We ran PBEsol on r2SCAN+rVV10 geometries on the TiN/o-Hf0.5Zr0.5O2/TiN stack in short circuit ((001)-oriented Pca2_1 film, N-terminated (111) electrodes) (8 cation planes thick, ordered alloy, rock-salt TiN strained to fit the film, abrupt single-domain model, polarization counted from cubic fluorite, with 1/2 O added and 1/2 H added for each outermost cation at its top interface, at the top electrode) (remark: the same calculation in r2SCAN+rVV10 missed its lab check; an electrode reconstructed; includes any change in the interface's bonding) and found that its n-type SBH difference between polarization states (away from minus toward the electrode) is 0.82 eV. When a polar Pca2_1 Hf0.5Zr0.5O2(001) slab between the (110) faces of two tungsten electrodes shorted together (8 cation planes thick, ordered alloy, bcc W strained to fit the film, abrupt single-domain model, polarization counted from cubic fluorite, with Ru in place of the metal of the electrode's first plane at its top interface, at the bottom electrode) is calculated with PBEsol with a finer k-mesh on r2SCAN+rVV10 geometries (remark: the same calculation in r2SCAN+rVV10 missed its lab check; an electrode reconstructed; includes any change in the interface's bonding), the n-type SBH difference between polarization states (away from minus toward the electrode) is -0.39 eV.